We ran r2SCAN on As_Si at the C core of the 90° Shockley partial dislocation in cubic SiC (silicon carbide) (space group F-43m) (Burgers vector 1/6⟨112⟩, line along ⟨110⟩, glide plane (111), core structure: glide set, with the double-period reconstruction, one defect per 12.3 Å of line) and found that its distance from As to its nearest atom (in the bulk, charge +1) is 1.93 Å and its Löwdin charge of As (in the bulk, charge +1) is 1.17 e.

When As on Ga's site at the Ga core of the perfect 60° dislocation in GaAs (space group F-43m) (Burgers vector 1/2⟨110⟩, line along ⟨110⟩, glide plane (111), core structure: glide set, with a 5/7 ring and a single period, one defect per 16.0 Å of line) is calculated with r2SCAN, the distance from As to its nearest atom (in the bulk, charge +1) is 2.55 Å, the Löwdin charge of As (in the bulk, charge +1) is 0.22 e and the Hirshfeld moment of As (in the bulk, charge +1) is 0.07 μB.

When As on Ga's site at the perfect screw dislocation in GaP (space group F-43m) (Burgers vector 1/2⟨110⟩, line along ⟨110⟩, core structure: glide set, reconstructed with a double period, one defect per 15.4 Å of line) is calculated with r2SCAN, the distance from As to its nearest atom (at the core, charge 0) is 2.34 Å, the Löwdin charge of As (at the core, charge 0) is 0.19 e, the distance of its best site from the core's centre (charge 0) is 1.2 Å and the excess Voronoi volume of its best site in the clean core (charge 0) is 8.1 %.

When As on Si's site at the Frank partial of vacancy type in Si (space group Fd-3m) (Burgers vector 1/3⟨111⟩, line along ⟨110⟩, fault plane (111), core structure: 5/7 ring, with every atom fourfold, one defect per 15.4 Å of line) is calculated with r2SCAN, the distance from As to its nearest atom (at the core, charge +1) is 2.32 Å, the Löwdin charge of As (at the core, charge +1) is 0.05 e, the distance of its best site from the core's centre (charge +1) is 3.3 Å and the excess Voronoi volume of its best site in the clean core (charge +1) is -10.0 %.